First-principles data

compound	space group	theory	remark	total magnetic moment per atom [μB/atom]
RbCuBr3	Pm-3m, #221	PBEsol	-	0.00
covellite CuS	P63/mmc	r2SCAN+rVV10	-	0.00
Ca2BCN	Cm, #8	r2SCAN+rVV10	-	0.00
BaYCuSe3	Cmcm	HSE06	-	0.00
AuP2O6	Pbam	r2SCAN	-	0.00
La3GdO6	P-3m1, #164	r2SCAN	-	0.00
CsMn3CoP3	Pmm2, #25	r2SCAN	the magnetic order is undecided	0.00
Bi3O4I	P4/mmm, #123	r2SCAN+D4	-	0.00
Lu2MgO4	Pbam, #55	HSE06	-	0.00
LaCuI	P-3m1, #164	PBE	-	0.00
RbInTiF6	F-43m, #216	r2SCAN+U	-	0.00
BaSrZr2O6	I-42m, #121	HSE06	-	0.00
LuBiO3	R3c, #161	r2SCAN+rVV10	-	0.00
CaRuGe	P4/nmm, #129	PBEsol	-	0.00
Li2ZnHfO4	I-4m2, #119	PBE0	-	0.00
Na2VBr4	Cmmm	r2SCAN+U	the magnetic order is undecided	0.43